With rev-vdW-DF2, we obtain for AlCpCl adsorbed on Al/Ir-terminated IrAl(110) an Al-Cl bond length of the adsorbed species of 2.13 angstrom.